Simulation summary

crystal & space group & theory & remark & result \\
\hline
Mo1 Rh1 Ru1 W1 & Pmmm & r2SCAN meta-GGA & - & elastic stiffness constant C44 233 GPa; elastic stiffness constant C55 190 GPa; elastic stiffness constant C66 182 GPa \\
Cd2 Cu1 O8 P2 & P-1 & r2SCAN shifted to the HSE06 gap & - & photon energy hν at the 1 per micron onset of direct absorption 4.24 eV; calculated absorption onset relative to the band gap 0.13 eV; photon energy hν at the 10 per micron onset of direct absorption 4.77 eV; 589 nm absorption coefficient due to k-conserving transitions 0.00 per μm; photovoltaic efficiency limit of a 0.5 μm film from direct optical transitions 0.0 % \\
Al1 Ga1 Pd1 Rh1 & P4mm & r2SCAN meta-GGA & - & average Bader volume of Rh 19.4 Å3; average Bader volume of Pd 18.8 Å3; average Bader volume of Ga 11.7 Å3; average Bader volume of Al 5.6 Å3 \\
SrSiF & R-3m & r2SCAN meta-GGA & - & shear modulus μ 42.2 GPa; E 104 GPa; Poisson's ratio 0.23; theoretical density 3.60 g/cm3; bulk modulus (K) 65.1 GPa; universal anisotropy index (5G_V/GR + KV/KR − 6) 0.06 \\
Co2 Hf2 Y1 & I4/mmm & r2SCAN meta-GGA & - & occupation n_4d per Y atom 2.0; DOS-weighted average of E − EF over occupied Y 4d states -1.91 eV; occupation n_5d per Hf atom 3.2; DOS-weighted average of E − EF over occupied Hf 5d states -1.83 eV; occupation n_3d per Co atom 7.9; DOS-weighted average of E − EF over occupied Co 3d states -1.73 eV \\
Br1 Cl1 Hg1 O2 Pb2 & Cm & r2SCAN meta-GGA & - & formation enthalpy -1.10 eV atom⁻¹ \\
Co1 In3 La3 Sn2 & P-62m & r2SCAN meta-GGA & metallic, and in good metals electrons carry most of the heat & K/μ 1.52; longitudinal speed of sound 3.95 km s⁻¹; vt 2.34 km s⁻¹; Debye sound velocity vD 2.59 km s⁻¹; Debye temperature (ΘD) 258 K; κph,min 0.54 W/m-K \\
Au4 Ir3 La8 Ni1 & R-3m & r2SCAN meta-GGA & - & Drude plasma frequency 3.28 eV; Fermi velocity vF (rms) 4.54 ×10⁵ m/s; product of resistivity and mean free path 23.4 ×10⁻¹⁶ Ω m²; plasma frequency along the direction where it is lowest 3.06 eV; highest plasma frequency ωp in any direction 3.67 eV; ρλ product along the best axis 19.4 ×10⁻¹⁶ Ω m² \\
ordered Zr1.5Ti0.5As & Immm & r2SCAN meta-GGA & - & magnitude of e²qQ/h at the As site 8.14 MHz; highest-frequency As NQR line 4.09 MHz \\
Co1 O3 Sc1 & Pnma & r2SCAN+U & - & average Bader volume of Co 7.0 Å3; average Bader volume of Sc 8.1 Å3; average Bader volume of O 10.4 Å3 \\
Y2UPu3N6 & C2/m & r2SCAN meta-GGA & - & V/N 15.0 Å^3/atom \\
Au1 Cu2 Pt5 & Pbam & r2SCAN meta-GGA & - & V/N 14.7 Å^3/atom \\